Simulation summary

When orthorhombic RuCo3Y2P4 in #21 is calculated with HSE, the density of states within about 0.4 eV of the Fermi energy is 0.248 states/eV per atom, the spin polarization ratio near the Fermi energy is 20.20 %, the max. Γ phonon freq. (computed cell) is 432.1 cm⁻¹, the largest local spin magnetic moment μ_spin is 1.106 μ_B and the YCo2P2–YRu2P2 mixing energy (I4/mmm endmembers as reference) is 37.57 meV/atom.

We ran r²SCAN on tetragonal V3NbSc4Si4 in #121 and found that its mean atomic volume is 17 Å³/atom.

When rhombohedral ordered In0.2Al0.8Sb0.2As0.8 in #160 ((11-20) biaxial strain, ε = +1%) is calculated with DFT-LDA, the energy difference ΔE with respect to the unstrained lattice is 2.097 meV/atom and the ⟨σ_∥⟩ (tension positive) is 1.357 GPa.

When Li2MgPbSe3S in P1 is calculated with TPSS, the E_f is -0.9 eV/atom.

When Zn3GaAlSe6 in R3m is calculated with GGA-PBEsol, the mean atomic volume is 22 Å³/atom.

When monoclinic ordered Sr0.25Ca0.75Ge in #8 ([100] axis strained by +2%, remaining dimensions unchanged) is calculated with GGA-PBEsol (remark: without LO-TO splitting), the highest Γ-point phonon frequency is 211 cm⁻¹.

We ran GGA-PBEsol on hexagonal ordered Ca2NCl0.5I0.5 in #187 ([11-20] axis strained by -3%, remaining dimensions unchanged) and found that its energy difference ΔE with respect to the unstrained lattice is 7.713 meV/atom and its σ (uniaxial, tension positive) is -4.205 GPa.

When orthorhombic TaHf3N4 in #25 (+0.75% [100] uniaxial strain) is calculated with r²SCAN, the first-shell Hf bond distance (max.) is 2.281 Å and the mean ε_trans is -0.155 %.